Task: estimate the harmonic transition-state theory on rev-vdW-DF2 result for the reaction CH3CH(CH3)NCCHNC(CH)CH3* → CH3CH(CH3)NCCHNC(C)CH3* + H* on Al/Co-terminated CoAl(110) (remark: this method missed its lab check on barriers).
Answer: log₁₀(k_−1/s⁻¹), reverse step, per site with θ = 1 for each reacting adsorbate, T = 300 °C 6.0

Task: estimate the harmonic transition-state theory on rev-vdW-DF2 result for the reaction HCl* → Cl* + H* on Si-terminated tetragonal MoSi2(112) precovered with 8.1 Cl per nm² (1.24 nm² cell) (remark: this method missed its lab check on clean surfaces' barriers; the surface itself rearranges; the layer has a lower arrangement that the search missed; counts from the reactant's rearranged layer; the top may be too high, as its layer is in a higher form than the reactant's; may include a further rebuilding of the surface).
Answer: log₁₀(k_−1/s⁻¹), reverse step, per site with θ = 1 for each reacting adsorbate, T = 300 °C 4.3

Q: What does harmonic transition-state theory on optB88-vdW//rev-vdW-DF2 give for the elementary step CH3OH* → CH3* + OH* on Mo(110) at an F precoverage of 10.7 nm⁻² (in-plane cell area 1.12 nm²) (remark: the same calculation in rev-vdW-DF2 missed its lab check on clean surfaces' barriers; the layer has a lower arrangement that the search missed; counts from the reactant's rearranged layer; the top may be too high, as its layer is in a higher form than the reactant's)?
A: The log₁₀(k_−1/s⁻¹), reverse step, per site with θ = 1 for each reacting adsorbate, T = 300 °C is -7.1.

Task: estimate the harmonic transition-state theory on RPBE//rev-vdW-DF2 result for the reaction Nb(N(CH3)2)5* → Nb(CH3NCH2)(N(CH3)2)4* + H* on Si-terminated NbSi2(10-12).
Answer: log₁₀(k_−1/s⁻¹), reverse step, per site with θ = 1 for each reacting adsorbate, T = 300 °C 13.1 and log10 of the reaction probability per gas-surface collision at 300 °C -16.5

Q: What does harmonic transition-state theory on RPBE//rev-vdW-DF2 give for the surface reaction HCl(ads) → Cl(ads) + H(ads) on Ru(0001) (remark: no saddle was found on the path)?
A: The log₁₀(k_−1/s⁻¹), reverse step, per site with θ = 1 for each reacting adsorbate, T = 300 °C is -1.0 and the log10 of the reaction probability per gas-surface collision at 300 °C is -2.3.

Task: estimate the harmonic transition-state theory on rev-vdW-DF2 result for scission of surface-bound CH3C(CH)NC into surface-bound CH3CCH and CN on the Ni/Si termination of NiSi(111) (remark: this method missed its lab check on barriers).
Answer: log₁₀(k_−1/s⁻¹), reverse step, per site with θ = 1 for each reacting adsorbate, T = 300 °C 1.6

Q: What does harmonic transition-state theory on optB88-vdW//rev-vdW-DF2 give for the reaction O2* → 2 O* on Si-terminated tetragonal WSi2(112) (remark: the same calculation in rev-vdW-DF2 missed its lab check on barriers; the surface itself rearranges; it probably has a faster way to split; no saddle, as the path falls straight to the products; a reactant or product has no intact minimum)?
A: The log₁₀(k_−1/s⁻¹), reverse step, per site with θ = 1 for each reacting adsorbate, T = 300 °C is -20.2.

Task: estimate the harmonic transition-state theory on rev-vdW-DF2 result for the dissociation of adsorbed CH3NH into adsorbed CH3 and NH on the Si-terminated C54 TiSi2(111) surface (remark: this method missed its lab check on barriers; a lower minimum than the products' lies just after the saddle).
Answer: log₁₀(k_−1/s⁻¹), reverse step, per site with θ = 1 for each reacting adsorbate, T = 300 °C -4.9

Q: What does harmonic transition-state theory on RPBE//rev-vdW-DF2 give for Rh(CO)4(ads) → Rh(CO)3(ads) + CO(ads) on Rh(111) (remark: no saddle, as the path falls straight to the products)?
A: The log₁₀(k_−1/s⁻¹), reverse step, per site with θ = 1 for each reacting adsorbate, T = 300 °C is 10.1.

Task: estimate the harmonic transition-state theory on RPBE//rev-vdW-DF2 result for the conversion of adsorbed Al(C2H5)3 and adsorbed RuCl4 into adsorbed Al(C2H5)3Cl and adsorbed RuCl3 on Al-terminated RuAl(100) (remark: a pose with a barely broken bond is lower; a bond is so stretched that an adsorbate may be little more than its pieces; close to its periodic image, so may depend on the cell's size; only an estimate, as no saddle converged).
Answer: log₁₀(k_−1/s⁻¹), reverse step, per site with θ = 1 for each reacting adsorbate, T = 300 °C 1.9

Q: What does harmonic transition-state theory on r²SCAN+rVV10//rev-vdW-DF2 give for the surface reaction chain-C6(ads) → CCCCC(ads) + C(ads) on the Si-terminated (111) surface of CoSi2 (chain-C6: a chain of bare carbon atoms) (remark: the same calculation in rev-vdW-DF2 missed its lab check on barriers; the surface itself rearranges; a lower minimum than the products' lies just after the saddle)?
A: The log₁₀(k_−1/s⁻¹), reverse step, per site with θ = 1 for each reacting adsorbate, T = 300 °C is 10.1.

Q: What does harmonic transition-state theory on rev-vdW-DF2 give for the reaction Al(CH3)2Cl* → Al(CH3)2* + Cl* on Ni(111) (remark: this method missed its lab check on barriers; the path may not begin at the reactant's pose; it probably has a faster way to split)?
A: The log₁₀(k_−1/s⁻¹), reverse step, per site with θ = 1 for each reacting adsorbate, T = 300 °C is 10.6 and the log10 of the reaction probability per gas-surface collision at 300 °C is 0.0.

Q: What does harmonic transition-state theory on RPBE//rev-vdW-DF2 give for scission of surface-bound CH3NC(CH3)NC into surface-bound CH3CNCH3 and CN on the Al/Rh termination of RhAl(110) (remark: a lower minimum than the products' lies just after the saddle)?
A: The log₁₀(k_−1/s⁻¹), reverse step, per site with θ = 1 for each reacting adsorbate, T = 300 °C is 2.2.

Q: What does harmonic transition-state theory on rev-vdW-DF2 give for the process Mo(NH)Br3(a) → Mo(HBr)NBr2(a) on a β-Mo2N(001) slab terminated by Mo/N (remark: this method missed its lab check on barriers; a bond is so stretched that an adsorbate may be little more than its pieces; the program warned about an electronic state)?
A: The log₁₀ of the backward rate constant kb (s⁻¹) at 300 °C is 8.1.

Task: estimate the harmonic transition-state theory on RPBE//rev-vdW-DF2 result for Ta(CH3)Cl2* → Ta(CH3)Cl* + Cl* on the Si-terminated TaSi2(10-12) surface.
Answer: log₁₀(k_−1/s⁻¹), reverse step, per site with θ = 1 for each reacting adsorbate, T = 300 °C 8.6

Task: estimate the harmonic transition-state theory on rev-vdW-DF2 result for the reaction TaI* + H* → Ta* + HI* on Al-terminated Al3Ta(110) (remark: this method missed its lab check on barriers).
Answer: log₁₀(k_−1/s⁻¹), reverse step, per site with θ = 1 for each reacting adsorbate, T = 300 °C 12.7